- W3Ge2Si4 (space group Fmm2), (010) biaxial strain, ε = -0.8%: r2SCAN meta-GGA calculated band-gap energy 0.00 eV